Calculated properties

Q: What does DD-PBE0 on HSE06 geometries give for a Ga-on-As antisite neighboring H in an interstitial position in GaAs (gallium arsenide) (charge state 0, total spin 1/2, point group approx. Cs)?
A: The net spin on all the As atoms is 0.42 electrons, the net spin on all the Ga atoms is 0.54 electrons and the net spin on all the H atoms is 0.04 electrons.